| Formula | Space group | Case | Functional | Remark | Result | lab value |
|---|---|---|---|---|---|---|
| Ru₂Co₂Cu₃Al₇ | P4mm, no. 99 | at 12 GPa | LDA (VWN) | - | net magnetization 0.00 μ_B/atom | - |
| Hf₂TiNiSi₄ | Pm, no. 6 | - | optB86b-vdW | - | DOS within ~0.2 eV of E_F 0.566 states/eV per atom | - |
| loellingite FeAs₂ | - | on the lattice of RuAs2 | GW (G₀W₀@PBE) | doubtful: the step to a band edge, which was taken from another method's bands, may not hold here | calculated energy band gap 0.34 eV | unstrained FeAs2 (Pnnm): band gap 0.22 eV (298 K) |
| filled skutterudite EuRu₄P₁₂ | - | - | MACE-MPA-0 (machine-learned potential) | - | average volume per atom 15.7 Å³ per atom | - |